Simulation summary

crystal & theory & remark & result \\
\hline
melt-quenched amorphous SnO$_{2}$-GeO$_{2}$ (30 mol% GeO$_{2}$, balance SnO$_{2}$) & r²SCAN+rVV10 & a learned potential made the glass; this method failed its lab check; its conductivities tend to be low & Allen-Feldman thermal conductivity at 100 K 0.393 W/(m·K); Allen-Feldman thermal conductivity at 150 K 0.519 W/(m·K); Allen-Feldman thermal conductivity at 200 K 0.605 W/(m·K); Allen-Feldman thermal conductivity at 250 K 0.665 W/(m·K); Allen-Feldman thermal conductivity at 400 K 0.761 W/(m·K); Allen-Feldman thermal conductivity at 500 K 0.791 W/(m·K) \\
melt-quenched amorphous Te$_{62}$As$_{38}$ & r²SCAN+rVV10 & a learned potential made the glass; this method failed its lab check; its conductivities tend to be low & Allen-Feldman thermal conductivity at 600 K 0.139 W/(m·K) \\
melt-quenched amorphous Se$_{54}$As$_{26}$Ge$_{20}$ & r²SCAN+rVV10 & a learned potential made the glass; this method failed its lab check; its conductivities tend to be low & Allen-Feldman thermal conductivity at 600 K 0.148 W/(m·K) \\
melt-quenched amorphous Zr$_{0.64}$Y$_{0.36}$O$_{0.73}$N$_{0.73}$ & r²SCAN+rVV10 & a learned potential made the glass; this method failed its lab check; its conductivities tend to be low & Allen-Feldman thermal conductivity at 600 K 1.06 W/(m·K) \\
melt-quenched amorphous ZrO$_{2}$-HfO$_{2}$-La$_{2}$O$_{3}$-TiO$_{2}$ (molar ratio 31.6:30.5:13:24.9) & r²SCAN+rVV10 & a learned potential made the glass; this method failed its lab check; its conductivities tend to be low & Allen-Feldman thermal conductivity at 600 K 1.00 W/(m·K) \\
melt-quenched amorphous Ta$_{2}$O$_{5}$-Al$_{2}$O$_{3}$-ZrO$_{2}$ (molar ratio 43.2:26.3:30.5) & r²SCAN+rVV10 & a learned potential made the glass; this method failed its lab check; its conductivities tend to be low & Allen-Feldman thermal conductivity at 600 K 0.915 W/(m·K) \\
amorphous Hf55Si26Al19 oxide & r²SCAN+rVV10 & a learned potential made the glass; this method failed its lab check; its conductivities tend to be low & Allen-Feldman thermal conductivity at 600 K 0.857 W/(m·K) \\
melt-quenched amorphous ZnO-Ga$_{2}$O$_{3}$-In$_{2}$O$_{3}$-SnO$_{2}$ (molar ratio 37.3:18:15.3:29.3) & r²SCAN+rVV10 & a learned potential made the glass; this method failed its lab check; its conductivities tend to be low & Allen-Feldman thermal conductivity at 100 K 0.448 W/(m·K); Allen-Feldman thermal conductivity at 150 K 0.588 W/(m·K); Allen-Feldman thermal conductivity at 200 K 0.682 W/(m·K); Allen-Feldman thermal conductivity at 250 K 0.747 W/(m·K); Allen-Feldman thermal conductivity at 400 K 0.848 W/(m·K); Allen-Feldman thermal conductivity at 500 K 0.878 W/(m·K) \\
melt-quenched amorphous HfO$_{2}$-Ta$_{2}$O$_{5}$ (molar ratio 70.1:29.9) & r²SCAN+rVV10 & a learned potential made the glass; this method failed its lab check; its conductivities tend to be low & Allen-Feldman thermal conductivity at 600 K 0.951 W/(m·K) \\
melt-quenched amorphous Te$_{58}$Se$_{26}$As$_{16}$ & r²SCAN+rVV10 & a learned potential made the glass; this method failed its lab check; its conductivities tend to be low & Allen-Feldman thermal conductivity at 600 K 0.138 W/(m·K) \\
melt-quenched amorphous ZrO$_{2}$-TiO$_{2}$-HfO$_{2}$ (25 mol% TiO$_{2}$ and 20 mol% HfO$_{2}$, balance ZrO$_{2}$) & r²SCAN+rVV10 & a learned potential made the glass; this method failed its lab check; its conductivities tend to be low & Allen-Feldman thermal conductivity at 600 K 1.19 W/(m·K) \\
amorphous B61H23N16 at 2.078 g/cm³ & r²SCAN+rVV10 & a learned potential made the glass; this method failed its lab check; its conductivities tend to be low & Allen-Feldman thermal conductivity at 600 K 1.65 W/(m·K) \\
melt-quenched amorphous Al$_{2}$O$_{3}$-SiO$_{2}$-HfO$_{2}$ (molar ratio 29.9:49.4:20.8) & r²SCAN+rVV10 & a learned potential made the glass; this method failed its lab check; its conductivities tend to be low & Allen-Feldman thermal conductivity at 100 K 0.391 W/(m·K); Allen-Feldman thermal conductivity at 150 K 0.570 W/(m·K); Allen-Feldman thermal conductivity at 200 K 0.704 W/(m·K); Allen-Feldman thermal conductivity at 250 K 0.803 W/(m·K); Allen-Feldman thermal conductivity at 400 K 0.978 W/(m·K); Allen-Feldman thermal conductivity at 500 K 1.04 W/(m·K) \\
melt-quenched amorphous ZrO$_{2}$-Ta$_{2}$O$_{5}$-SiO$_{2}$-Y$_{2}$O$_{3}$ (molar ratio 58.5:15.2:19.5:6.7) & r²SCAN+rVV10 & a learned potential made the glass; this method failed its lab check; its conductivities tend to be low & Allen-Feldman thermal conductivity at 100 K 0.409 W/(m·K); Allen-Feldman thermal conductivity at 150 K 0.568 W/(m·K); Allen-Feldman thermal conductivity at 200 K 0.682 W/(m·K); Allen-Feldman thermal conductivity at 250 K 0.764 W/(m·K); Allen-Feldman thermal conductivity at 400 K 0.898 W/(m·K); Allen-Feldman thermal conductivity at 500 K 0.941 W/(m·K) \\
amorphous As14Se59Te27 & r²SCAN+rVV10 & a learned potential made the glass; this method failed its lab check; its conductivities tend to be low & Allen-Feldman thermal conductivity at 600 K 0.139 W/(m·K) \\
amorphous Al54Ti46 oxide & r²SCAN+rVV10 & a learned potential made the glass; this method failed its lab check; its conductivities tend to be low & Allen-Feldman thermal conductivity at 600 K 1.63 W/(m·K) \\